First-principles data

compound & space group & method & average volume per atom [Å³/atom] \\
\hline
Co3Si & Pm-3m & r²SCAN & 11 \\
Ag5PdAl & P1 & GGA-PBEsol & 16 \\